DFT results

formula & symmetry & system & functional & result \\
\hline
Sn2Si3 & R3m & - & GFN1-xTB (tight binding) & volume 26 Å³ per atom \\
SrCu & R-3m & uniaxial strain ε = -3% along [0001] & r2SCAN+SOC & density of states N(E) averaged over approximately E_F ± 0.2 eV 0.539 states/eV per atom; ⟨v_F⟩ 5.089 10⁵ m/s; strain energy 3.191 meV per atom; uniaxial stress (tension positive) -1.051 GPa \\
Hf4InB2P & P-6m2 & - & r2SCAN & basal-plane ρ_e-ph at 300 K 32.29 micro-ohm cm; phonon-limited electrical resistivity ρ_c at 300 K 596.4 micro-ohm cm; total EPC strength λ 0.625; electronic MFP λ_e (T = 300 K) 3.471 nm \\
Y2Zr2GeSi & P4mm & - & PET-OMat-S (machine-learned potential) & compression modulus 77 GPa \\